Calculated properties

Ge23SiO48 (C2, No. 5) by r2SCANh → volume per atom 14 Å³ per atom